First-principles data

According to HSE03, tetragonal AsCrLaS in #129 has a max. atomic spin moment m_s of 3.378 Bohr magnetons.
According to PBE+U, a sheet of CoCl2 (+1% uniaxial strain in its plane, at right angles to a shortest lattice vector) has a max. atomic spin moment m_s of 2.681 Bohr magnetons, an E(ε) − E(0) of 0.266 meV/atom and a uniaxial stress (tension positive) of 0.360 N/m.